## LiFeI$_{4}$ [P2/m, #10], ferromagnetic (001) planes stacked antiferromagnetically
MS1 results
remark: doubtful: a label or description may not fit the structure that was computed
net magnetic moment μ: 0.00 μB per atom

## Zr$_{2}$Nb$_{3}$CrN$_{6}$ [P3m1, #156]
OFR2 results
net magnetic moment μ: 0.17 μB per atom

## SrRuS$_{3}$ [Pnma, #62]
HSE06 results
net magnetic moment μ: 0.40 μB per atom

## UFeGa [P$\bar{6}$2m, #189]
r²SCAN results
remark: doubtful
net magnetic moment μ: 0.17 μB per atom

## RaIrPtO$_{6}$ [P312, #149]
r²SCAN results
net magnetic moment μ: 0.33 μB per atom

## TiRuO$_{4}$ [C2/m, #12]
LDA results
net magnetic moment μ: 0.29 μB per atom

## MnCo3Pt2Ni2 [P-4m2], at 16 GPa
HSE06 results
net magnetic moment μ: 1.51 μB per atom

## Fe$_{7}$Cu [Fm$\bar{3}$m, #225]
rVV10 results
net magnetic moment μ: 2.16 μB per atom

## RuCo3Ag [R3m], at 4 GPa
GGA-PBEsol results
net magnetic moment μ: 0.92 μB per atom

## RbNaMnH6 [F-43m]
rSCAN results
net magnetic moment μ: 0.33 μB per atom

## BaFe$_{4}$O$_{7}$ [P6$_{3}$/m, #176], +1.5% axial strain in the [1$\bar{1}$00] direction
HSE12 results
remark: not the ground state
net magnetic moment μ: 1.67 μB per atom

## NpAlGa [P6/mmm, #191], ordered, space group P6/mmm, 40% unlike pairs
HSE06 results
net magnetic moment μ: 1.46 μB per atom